Computed values

We ran HSE06 hybrid DFT on Mn_Ga–Sc_Ga in gallium nitride (GaN) (charge +2, spin 1, about Cs symmetry, nucleus: Ga with 4 N at 1.92 to 2.04 Å, 3.2 Å from the atom with the most spin, mean of 2 alike) (remark: the isotropic part lacks core polarization) and found that its isotropic ⁶⁹Ga hyperfine coupling a is 25.4 MHz and its axial ⁶⁹Ga hyperfine coupling b (A∥ = a + 2b) is 1.78 MHz.